- MgCd<sub>2</sub>ZnS<sub>4</sub> (P-42m, #111): r²SCAN (remark: without LO-TO splitting) top zone-centre optical mode 343 1/cm
- MnFe5Ga4 (P4/mmm): PBEsol (remark: without LO-TO splitting) top zone-centre optical mode 292 1/cm
- CdHg<sub>3</sub>S<sub>2</sub>Te<sub>2</sub> (R3m, #160): MACE-MPA-0 (machine-learned potential) (remark: without LO-TO splitting) top zone-centre optical mode 246 1/cm
- BiGaO2S (P4mm): r²SCAN (remark: without LO-TO splitting) top zone-centre optical mode 524 1/cm